DFT results

HSE06 on r2SCAN geometries gives an O atom (bonded to 4 In; 3.37 Å from the defect) at an O vacancy holding two H (charge +2; as one H on metal and a hydroxyl; the missing O was bonded to 2 In and 1 Zn; nearest metals Zn at 1.9 Å, In at 2.3 Å, In at 2.5 Å, Zn at 2.7 Å and In at 3.4 Å) in amorphous indium zinc oxide with an atomic In:Zn ratio of 5:1 (remark: such values missed their lab check; a learned potential made the glass) a quadrupole coupling C_Q of ¹⁷O of -3.88 MHz. HSE06 gives F_O-Ti_Hf in zircon-type hafnium orthosilicate (charge 0, spin 1/2, about Cs symmetry, nucleus: O with 1 Si at 1.62 Å, 1 Ti at 2.01 Å and 1 Hf at 2.21 Å, 2.01 Å from the atom with the most spin) a principal ¹⁷O hyperfine value (smallest in size) of 3.23 MHz, a principal ¹⁷O hyperfine value (middle in size) of 6.44 MHz, a principal ¹⁷O hyperfine value (largest in size) of 8.94 MHz and a core-polarization part of the isotropic ¹⁷O hyperfine coupling of -0.02 MHz. PBEsol + defect scattering theory gives O_i-V_Si in tetragonal lanthanum disilicide (I41/amd, no. 141) (remark: not checked against measurements) a residual resistivity in the dilute limit (averaged over directions) of 29.2 μΩ cm per at.%. PBEsol on r2SCAN+rVV10 geometries gives (001)-oriented polar orthorhombic ZrO2 (space group Pca2_1) between short-circuited (110)-oriented tungsten electrodes (8-cation-layer film, bcc W coherently strained to the film, atomically sharp interfaces, monodomain, polarization referenced to cubic fluorite, top interface: −1/2 O and +1/2 N per outermost cation, polarization toward the top interface) (remark: not checked against measurements; includes any change in the interface's reconstruction) an energy change from the stoichiometric interface (relative to O2 and N2 at 0 K, uncorrected) of 1.77 eV per O replaced. r2SCAN+rVV10 predicts that a ZrS2 monolayer on a polar CuInP2Se6 monolayer (cells: √3×√3 on 1×1, rotation: 30°, strained to fit: polar layer, its dipole: away from ZrS2, its contact side: without Cu) (remark: not checked against measurements) has a valence band maximum relative to the vacuum above (at Γ in the supercell's folded zone) of -6.011 eV, a share of the valence band maximum on layer 1 from the bottom of 100 %, a share of the valence band maximum on layer 2 from the bottom of 0.00 %, a conduction band minimum relative to the vacuum above (at M in the supercell's folded zone) of -5.296 eV, a share of the conduction band minimum on layer 1 from the bottom of 2 % and a share of the conduction band minimum on layer 2 from the bottom of 98 %. r2SCAN gives interstitial Sb in NbN (P-6m2) (remark: not checked against measurements; it pushes an atom of N off its site) a solution energy (against bulk Sb) of 13.62 eV. RPBE at r2SCAN's lattice predicts that the point defect O_i in cubic magnesia (Fm-3m, no. 225) (defect charge 0, local symmetry D3d) has a bond length O-O (at the defect) of 1.429 Å. HSE06 predicts that S_N-H_i in zinc-blende boron nitride (charge +1, spin 1/2, about Cs symmetry, nucleus: H with 1 N at 1.03 Å and 1 B at 1.34 Å, part of the defect, 1.34 Å from the atom with the most spin) (remark: this charge is never the stable one) has an isotropic ¹H hyperfine coupling a of -32.0 MHz, an axial ¹H hyperfine coupling b (A∥ = a + 2b) of 53.5 MHz, a net spin on the atom (in its Voronoi cell) of 0.135 electrons, a net s spin on the atom (in its PAW sphere) of -0.003 electrons and a net p spin on the atom (in its PAW sphere) of 0.043 electrons.